Calculated properties

r2SCAN meta-GGA run on Fe2CuGe2 in Pmma finished: electrons per atom (filled shells, Fe 3d) = 6.9, band centre from the Fermi level (filled shells, Fe 3d) = -2.51 eV, electrons per atom (filled shells, Cu 3d) = 9.7, band centre from the Fermi level (filled shells, Cu 3d) = -3.25 eV, electrons per atom (filled shells, Ge 4s) = 1.5, band centre from the Fermi level (filled shells, Ge 4s) = -9.18 eV
r2SCAN meta-GGA run on monoclinic BaCm2Si3O10 in P21/m, #11 finished: electrons per atom (filled shells, Si 3p) = 0.9, band centre from the valence band top (filled shells, Si 3p) = -4.85 eV, electrons per atom (filled shells, O 2p) = 5.1, band centre from the valence band top (filled shells, O 2p) = -3.18 eV
r2SCAN meta-GGA run on tetragonal Ba2CuAl7 in P-4m2, #115 finished: electrons per atom (filled shells, Ba 5p) = 5.9, band centre from the Fermi level (filled shells, Ba 5p) = -13.28 eV, electrons per atom (filled shells, Cu 3d) = 9.8, band centre from the Fermi level (filled shells, Cu 3d) = -2.87 eV, electrons per atom (filled shells, Al 3p) = 2.4, band centre from the Fermi level (filled shells, Al 3p) = -2.63 eV
r2SCAN meta-GGA run on orthorhombic Gd7LuO12 in I212121, #24 finished: electrons per atom (filled shells, Lu 4f) = 14, band centre from the valence band top (filled shells, Lu 4f) = -1.56 eV, electrons per atom (filled shells, O 2p) = 4.9, band centre from the valence band top (filled shells, O 2p) = -1.63 eV